{"compound": "bare Si0.5Ge0.5(100), with buckled dimers (p(2×2))", "system": "one impact of a neutral 50 eV Ar atom, incident at 55° from the normal, on a line that passes 1.65 Å from Ge at the top and 1.99 Å from Ge 1.5 Å below the top, slab at 0 K", "method": "r2SCAN molecular dynamics", "remark": "not checked against measurements; one trajectory, not a mean", "reflected Ar kinetic energy [eV]": 34.95, "E_out/E_in for reflected Ar [%]": 69.9, "polar emission angle of reflected argon, measured from the target normal [°]": 61, "change in flight direction of the Ar projectile on reflection [°]": 65}